Within PBEsol, Fe₃Co₂PtNi₆ [Pm] is found to have a mean atomic volume of 11 A^3/atom.